Simulation summary

Q: What does HSE06 hybrid DFT give for the tetragonal TiTa (1 0 0) surface (space group P4/nmm, no. 129) (slab thickness = 14.7 Å)?
A: The calculated energy band gap is 0.0 eV.

Q: What does HSE12 give for a 2D slab of monoclinic AsP₃ (space group Pm, no. 6) (3 layers thick)?
A: The calculated energy band gap is 1.6 eV.